Calculated properties

Q: What does SevenNet-l3i5 (machine-learned potential) give for AlGa2P3 (P3m1)?
A: The compression modulus is 78 GPa.

Q: What does MACE-MPA-0 (machine-learned potential) give for Cu5Mg3S7Se (P3m1)?
A: The compression modulus is 60 GPa.

Q: What does PBE give for As2MgSi (Pna2_1)?
A: The compression modulus is 58 GPa.

Task: estimate the PBEsol result for HfMoN2 (P4/mmm).
Answer: compression modulus 320 GPa

Task: estimate the r2SCAN+D3(BJ)-ATM result for Se (P3121) (remark: doubtful: it relaxed to a cell whose proportions differ from the given one's by over 8%).
Answer: compression modulus 18 GPa
In experiments on Se (P3121), the bulk modulus is 9.1 GPa (hexagonal, 298 K).

Q: What does MACE-MPA-0 (machine-learned potential) give for AgAl2Cu (P4/mmm)?
A: The compression modulus is 98 GPa.

Task: estimate the PET-OMat-S (machine-learned potential) result for Se4Ta (P4/mcc).
Answer: compression modulus 48 GPa

Q: What does LDA give for Rb2BaZnF6 (P4/mmm)?
A: The compression modulus is 55 GPa.

Q: What does MACE-MPA-0 (machine-learned potential) give for CuPdSn2 (Pnnm)?
A: The compression modulus is 84 GPa.

Task: estimate the PET-OMAD-S (machine-learned potential) result for As2In5Sb3 (R3m).
Answer: compression modulus 46 GPa

Task: estimate the MACE-MPA-0 (machine-learned potential) result for AgCuO8Sr4 (C2/m).
Answer: compression modulus 100 GPa

Task: estimate the GFN1-xTB (tight binding) result for AsIn2P (Pm).
Answer: compression modulus 60 GPa

Task: estimate the PET-OMAD-S (machine-learned potential) result for AlN2Y (Ima2).
Answer: compression modulus 138 GPa

Task: estimate the revPBE result for MgSnAs2 (P3m1).
Answer: compression modulus 40 GPa

Task: estimate the PET-OMat-S+D3(BJ) (machine-learned potential) result for InGa2Sb3 (P63mc).
Answer: compression modulus 45 GPa

Q: What does PET-MAD-S 1.6 (machine-learned potential) give for CNb2 (P-3m1)?
A: The compression modulus is 203 GPa.